Q: What does rev-vdW-DF2 give for the reaction AlH2(N(CH3)3)* → AlH(N(CH3)3)* + H* on Al/Cu-terminated η2-CuAl(001) (axes b < c < a) (remark: this method missed its lab check)?
A: The activation barrier from the adsorbed reactant is 0.66 eV.

Q: What does RPBE//rev-vdW-DF2 give for the Ta(CH2)(CH3)2Cl2–H bond-breaking step Ta(CH3)3Cl2* → Ta(CH2)(CH3)2Cl2* + H* on Si-terminated TaSi2(10-12) with 3.9 N(CH3)2 nm⁻² preadsorbed (supercell area of 1.53 nm²) (remark: the surface itself rearranges; the layer rearranges into a higher form than its reference, and a lower one may exist; getting through the layer probably has a higher barrier; the reactant is unbound in this method, so this means little)?
A: The activation barrier from the adsorbed reactant is 4.21 eV.

Task: estimate the r2SCAN+rVV10//rev-vdW-DF2 result for the reaction Me-amd* → CH3NC(CH3)NCH2* + H* on Sc/Si-terminated ScSi(010) (axes c < a < b) (Me-amd: N,N'-dimethylacetamidinate) (remark: the same calculation in rev-vdW-DF2 missed its lab check).
Answer: activation barrier from the adsorbed reactant 1.54 eV

Task: estimate the RPBE//rev-vdW-DF2 result for the reaction CO* → C* + O* on Ni-terminated δ-Ni2Si(100) (axes b < a < c) precovered with 5.7 CO per nm² (supercell area of 1.05 nm²).
Answer: activation barrier from the adsorbed reactant 2.54 eV, reverse activation barrier from the separately adsorbed products 0.65 eV, energy of the transition state relative to the gas-phase reactant 1.48 eV and energy of the transition state less that on the clean surface, both relative to the gas 0.25 eV